First-principles data

compound; case; method; remark; core-level C 1s binding-energy shift (relative to C bonded to 3 H and Al in gaseous AlMe3) [eV]
(101)-oriented α-cristobalite SiO2 with a single-silanol surface concentration of 4.9 × 10¹⁴ cm⁻²; "C atom (bonded to 3 H and Al; C-Al 1.99 Å; one of 2 alike) of intact adsorbed AlMe3, surface concentration Γ = 0.61 nm⁻²"; PBEsol ΔSCF on r²SCAN+rVV10 geometries; not checked against measurements; -0.94